DFT results

[DFT (r2SCAN)] Sc2Hf2Zr5 (C2/m): DOS at the Fermi level (SOC included) = 1.37 per eV per atom, binding energy per atom relative to free atoms (SOC included) = 5.27 eV atom⁻¹
[r²SCAN+rVV10] CsLiPbCl₄ (P2₁/m, #11): electric field gradient Vzz at Cs = -5.33 ×10²¹ V/m², electric field gradient asymmetry η at the cesium nucleus = 0.83, abs(CQ) for Cs = 0.442 MHz, max. NQR freq. (Cs) = 0.088 MHz, electric field gradient Vzz at Li = -0.047 ×10²¹ V/m², electric field gradient asymmetry η at the lithium nucleus = 0.49
[r²SCAN+rVV10 shifted to the HSE06 gap] barium diselenide (BaSe₂) (I4₁/amd, #141): long-wavelength refractive index = 2.45, ε∞ = 6.00, refractive index n (λ = 589 nm) = 2.83, double refraction at long wavelengths = 0.556, Δn(589 nm) = 0.600, direct absorption edge (α = 1 μm⁻¹) = 2.11 eV
[r²SCAN+rVV10] Tb₆RhBr₁₀ (P1̄, #2): mean Bader atomic volume of terbium = 18.0 Å3, mean Bader atomic volume of rhodium = 33.7 Å3, mean Bader atomic volume of bromine = 37.8 Å3
[r²SCAN+rVV10 shifted to the HSE06 gap] C10H6I2 (Cc): long-wavelength refractive index = 2.11, ε∞ = 4.47, refractive index n (λ = 589 nm) = 2.40, double refraction at long wavelengths = 0.458, Δn(589 nm) = 0.583, direct absorption edge (α = 1 μm⁻¹) = 2.12 eV
[DFT (r2SCAN)] LaMgCoGe₂ (I4̄m2, #119): ωp = 1.71 eV, r.m.s. Fermi speed = 2.52 ×10⁵ m/s, ρ·λ = 50.9 ×10⁻¹⁶ Ω m², lowest free-carrier plasma energy = 1.70 eV, maximum Drude plasma frequency = 1.71 eV, resistivity–mean free path product along the best axis = 50.0 ×10⁻¹⁶ Ω m²
[r²SCAN+rVV10] RbMnUS₃ (Cmcm, #63): average Rb Bader charge = 0.83 e, average Mn Bader charge = 1.01 e, average U Bader charge = 1.94 e, average S Bader charge = -1.26 e
[DFT (r2SCAN)] CaNi4SbAs2 (P4/mmm): ε1 at 633 nm = -1.4, imaginary permittivity ε″ at 633 nm = 12
[hybrid DFT (HSE06)] FeP₄O₁₂ (P2₁, #4): computed Eg^dir = 1.42 eV
[DFT (r2SCAN)] V5Mo4Ni (P4/mmm): stiffness matrix element C11 = 378 GPa, stiffness matrix element C12 = 160 GPa, stiffness matrix element C13 = 146 GPa, stiffness matrix element C33 = 366 GPa, stiffness matrix element C44 = 44.2 GPa, stiffness matrix element C66 = 54.3 GPa
[DFT (r2SCAN)] NiAl2Si (P-3m1): mean Bader atomic volume of nickel = 21.4 Å3, mean Bader atomic volume of aluminum = 7.7 Å3, mean Bader atomic volume of silicon = 23.6 Å3
[r²SCAN+rVV10] HgP2 (P-3m1): incompressibility = 34 GPa
[r²SCAN+U] CsFeMoF₆ (Imma, #74): local magnetic moment on Mo = 1.73 μ_B
[r²SCAN+rVV10] C₇H₃N₄I (P2₁, #4): hole effective mass at 2° from the normal to the ab plane = 1.4 mₑ, b-axis hole mass mh,b = 3.5 mₑ, hole band mass in a direction inclined at 2° to [100] = 3.8 mₑ
[DFT (r2SCAN)] NaAg₂GaF₆ (P2₁/c, #14): mean Bader atomic volume of sodium = 7.5 Å3, mean Bader atomic volume of silver = 18.8 Å3, mean Bader atomic volume of gallium = 6.4 Å3, mean Bader atomic volume of fluorine = 12.9 Å3
[DFT (r2SCAN)] W₃P (I4̄2m, #121): intensity reflection coefficient at 450 nm = 58 %, intensity reflection coefficient at 550 nm = 57 %, intensity reflection coefficient at 633 nm = 62 %, intensity reflection coefficient at 650 nm = 63 %
[r²SCAN with spin–orbit coupling] Tl₂Ag₂CdF₆ (C2/m, #12): spin splitting of the valence band = 0.00 meV, valence-band linear Rashba/Dresselhaus spin-splitting coefficient = 0.00 eV Å, SOC-induced conduction-band spin splitting = 0.00 meV, spin-splitting parameter α of the conduction band = 0.00 eV Å
[r²SCAN+rVV10] LiAl2(OH)6Br (P63/mcm): O–H nearest-neighbor distance = 0.97 angstrom, Al–O nearest-neighbor distance = 1.89 angstrom, Li–O nearest-neighbor distance = 2.09 angstrom, H–Br nearest-neighbor distance = 2.43 angstrom
[DFT (r2SCAN)] RhPd₆Ag (P4/mmm, #123): mean Bader atomic volume of rhodium = 14.8 Å3, mean Bader atomic volume of palladium = 15.2 Å3, mean Bader atomic volume of silver = 15.0 Å3
[DFT (r2SCAN)] Ca₃Ga₂P₄ (Pnnm, #58): volume per atom = 22.1 Å³/atom
[r²SCAN+U+rVV10] Rb₂NiCl₇ (C2/c, #15): dNN(Cl–Cl) = 2.06 angstrom, Ni–Cl nearest-neighbor distance = 2.20 angstrom, Rb–Cl nearest-neighbor distance = 3.27 angstrom
[DFT (r2SCAN)] caesium dodecaborate (Cs₂B₁₂H₁₂) (Fm3̄, #202): electron DOS effective mass = 0.56 mₑ, conduction-band effective DOS at 300 K = 1.1e+19 cm^-3, ΔE to next CB = 1.24 eV, effective mass (holes) = 45 mₑ, hole DOS effective mass = 50 mₑ, effective density of states at the valence band edge at 300 K = 8.8e+21 cm^-3
[DFT (r2SCAN)] Ca₂Tl₂N (P3̄m1, #164): electron occupation of the 6s subshell per thallium atom = 1.6, Tl 6s-band center vs. EF (occupied states) = -5.75 eV, electron occupation of the 6p subshell per thallium atom = 1.8, Tl 6p-band center vs. EF (occupied states) = -2.16 eV, electron occupation of the 2p subshell per nitrogen atom = 4.9, N 2p-band center vs. EF (occupied states) = -1.47 eV
[r²SCAN+U] CdMoSbO6 (P42nm): total magnetic moment per atom = 0.00 μ_B/atom
[DFT (r2SCAN)] Zr₂Rh₂Cu₂InAl (P4̄m2, #115): unscreened free-carrier plasma energy ħω_p = 3.85 eV, lowest plasmon frequency = 14.38 eV, solar absorptance of an opaque sample = 48 %, visible light transmittance of a 10 nm film = 27 %, spectral width of the hyperbolic regime = 0.00 eV, average imaginary part of the interband relative permittivity (800–2500 nm) = 24
[DFT (r2SCAN)] CaAg₂Au₄Ge (R3̄m, #166): electron occupation of the 4d subshell per silver atom = 9.9, Ag 4d-band center vs. EF (occupied states) = -4.80 eV, electron occupation of the 5d subshell per gold atom = 9.8, Au 5d-band center vs. EF (occupied states) = -4.65 eV, electron occupation of the 4s subshell per germanium atom = 1.8, Ge 4s-band center vs. EF (occupied states) = -8.32 eV
[DFT (r2SCAN)] LaCuMg2Se4 (Cmcm): incompressibility = 67 GPa
[DFT (r2SCAN)] BaCa₂Mg₂Ga₂ (R3̄m, #166): 400–700 nm absorption cross section per volume of a sphere in water in the small-particle limit = 18 μm²/μm³, 700–1350 nm absorption cross section per volume of a sphere in water in the small-particle limit = 5.4 μm²/μm³
[DFT (r2SCAN)] zinc metavanadate (ZnV₂O₆) (C2/c, #15): electric field gradient Vzz at Zn = 0.46 ×10²¹ V/m², electric field gradient asymmetry η at the zinc nucleus = 0.76, abs(CQ) for Zn = 1.35 MHz, max. NQR freq. (Zn) = 0.372 MHz, electric field gradient Vzz at V = 4.42 ×10²¹ V/m², electric field gradient asymmetry η at the vanadium nucleus = 0.72
[DFT (r2SCAN)] LiY₂Ti₂O₅S₂ (Immm, #71): intensity reflection coefficient at 450 nm = 19 %, intensity reflection coefficient at 550 nm = 16 %, intensity reflection coefficient at 633 nm = 13 %, intensity reflection coefficient at 650 nm = 13 %
[r²SCAN+rVV10] copper indium ditelluride (CuInTe₂) (R3m, #160): CIE L* = 63, color coordinate a* = 0.00, b* = -5, chroma (C*ab) = 5
[DFT (r2SCAN)] Pr4Si2O7Se3 (I41/amd): effective mass of conduction electrons within the a–b plane = 2.8 mₑ, electron m* (∥ c) = 0.97 mₑ